First-principles data

Crystal & Space group & System & Method & Result & lab value \\
\hline
ScFeC2 & P4/nmm, no. 129 & (100)-oriented surface, 9.9 Å thick layer & r²SCAN & surface energy per unit area 1.9 J m-2 & - \\
BeZn3Se4 & P-43m, no. 215 & chlorine substitutional on selenium (ClSe), 1/16 substitution & LMBJ & calculated maximum gap around the Fermi energy 2.256 eV; calculated HOMO-LUMO energy gap ΔEHL 0.377 eV & - \\
La3Ni7Cu2 & C2/m, no. 12 & - & r²SCAN & electronic density of states near the Fermi level (within about 0.4 eV) 0.643 states/eV per atom & - \\
Al2S3 & R-3, no. 148 & germanium substitutional on aluminum (GeAl) (site 2 of 3), 1/16 substitution & r²SCAN & calculated maximum gap around the Fermi energy 1.085 eV; calculated HOMO-LUMO energy gap ΔEHL 0.145 eV & undoped Al2S3 (α, P61): band gap 4.1 eV (300 K) \\